* MgPt2Al (I4/mmm): HSE incompressibility 172 GPa
* SrCdSi (I-4m2): HSE V/N 26.9 Å³/atom
* ordered In₀.₈Al₀.₂N (I-4m2): MACE-MPA-0+D3(BJ) (machine-learned potential) lowest ω_opt(Γ) (< 0 if imaginary) 77.47 cm^-1
* BaCu2GeS3Se (P1), -1% biaxial strain in the (100) plane: rVV10 calculated lowest direct bandgap 0.774 eV